DFT results

Calculations on rhombohedral Ge4As2Te7(0001) grown on orthorhombic Ba2ZnAs2(110) with r²SCAN+rVV10 with HSE06 band edges yield a VBO (Ge4As2Te7 relative to Ba2ZnAs2) of -0.0974 eV.